Compound; Space group; System; observed; Theory; Remark; Result
monoclinic HgGa4P4Se; Cm; Sn_P (site 1 of 4), 1/12 substitution; -; DFT (r2SCAN); -; "lattice parameter a 6.808 Å; b-axis length 3.932 Å; lattice constant c 16.74 Å; average distance from the impurity site to the 4 nearest atoms 2.589 Å; change in cell volume per atom 2.435 %"
tetragonal TiHfCN; P4/mmm; -; -; DFT (r2SCAN); -; "lattice parameter a 3.127 Å; lattice constant c 4.481 Å"
open-framework Si (Si24); Cmcm; Be_Si (site 3 of 3), 1/36 substitution; -; DFT (r2SCAN); -; "lattice parameter a 3.738 Å; b-axis length 10.73 Å; lattice constant c 12.80 Å; average distance from the impurity site to the 4 nearest atoms 2.235 Å; change in cell volume per atom -1.442 %"
rhombohedral barium lanthanum ruthenium oxide (Ba2LaRuO6); R-3; Ti_La, 1/4 substitution; -; DFT (r2SCAN); not the ground state; "lattice parameter a 6.002 Å; lattice constant c 14.62 Å; average distance from the impurity site to the 6 nearest atoms 2.101 Å; change in cell volume per atom -3.117 %"
orthorhombic barium calcium zinc phosphide (BaCaZnP2); Cmc2_1; Lu_Ca, 1/12 substitution; -; DFT (r2SCAN); -; "lattice parameter a 4.219 Å; b-axis length 16.87 Å; lattice constant c 6.942 Å; average distance from the impurity site to the 13 nearest atoms 3.166 Å; change in cell volume per atom -0.653 %"
hexagonal tantalum niobium carbide (TaNbC2); P-6m2; -; -; DFT (r2SCAN); -; "lattice parameter a 3.696 Å; lattice constant c 4.428 Å"
laitakarite (Bi4Se2S); -; -; a = 4.225, c = 39.93 Å (laitakarite); r2SCAN+D3(BJ); -; "lattice parameter a 4.226 Å; lattice constant c 40.65 Å"
tetragonal Fe4NiAl5 intermetallic; P4/mmm; Ag_Ni, 1/4 substitution; -; DFT (PBEsol); -; "lattice parameter a 2.875 Å; lattice constant c 14.19 Å; average distance from the impurity site to the 8 nearest atoms 2.606 Å; change in cell volume per atom 1.669 %"
orthorhombic Ge2Si2C; Imm2; B_Si (site 1 of 4), 1/20 substitution; -; DFT (r2SCAN); -; "lattice parameter a 3.562 Å; b-axis length 3.610 Å; lattice constant c 25.86 Å; average distance from the impurity site to the 4 nearest atoms 2.035 Å; change in cell volume per atom -2.052 %"
orthorhombic MgCd3SeTe3; Amm2; -; -; DFT (r2SCAN); -; "lattice parameter a 4.553 Å; b-axis length 9.091 Å; lattice constant c 12.83 Å"
Mg6TiO8; Fm-3m; Ga substituting for Mg, 1 in 24; -; DFT (r2SCAN); -; "lattice parameter a 8.423 Å; average distance from the impurity site to the 6 nearest atoms 2.037 Å; change in cell volume per atom -0.149 %"
monoclinic potassium sodium thorium oxide (K2Na2ThO4); C2/m; -; -; DFT (r2SCAN); -; "lattice parameter a 12.64 Å; b-axis length 3.724 Å; lattice constant c 8.879 Å"
monoclinic Pt3Ag2Cu2 intermetallic; C2/m; -; -; DFT (r2SCAN); -; "lattice parameter a 8.896 Å; b-axis length 3.933 Å; lattice constant c 5.938 Å; D_calc 14.89 g/cm3; average nearest-neighbor distance ⟨d_NN⟩ 2.641 Å; average distance from Ag to its 12 nearest neighbors 2.786 Å"
tetragonal YbGa2Al2 intermetallic; I4/mmm; -; -; DFT (r2SCAN); -; "lattice parameter a 4.165 Å; lattice constant c 10.96 Å"
monoclinic strontium lanthanum tin oxide (SrLa2SnO6); P2_1/c; -; -; hybrid DFT (HSE06); -; "lattice parameter a 9.312 Å; b-axis length 5.624 Å; lattice constant c 5.993 Å; D_calc 6.140 g/cm3; average nearest-neighbor distance ⟨d_NN⟩ 2.172 Å; cell angle beta (conventional cell) 91.36 degrees"
tetragonal magnesium vanadium oxide (MgV2O4); I4_1/amd; Ni_V, 1/8 substitution; -; DFT (r2SCAN); -; "lattice parameter a 5.888 Å; lattice constant c 8.488 Å; average distance from the impurity site to the 6 nearest atoms 2.070 Å; change in cell volume per atom 0.114 %"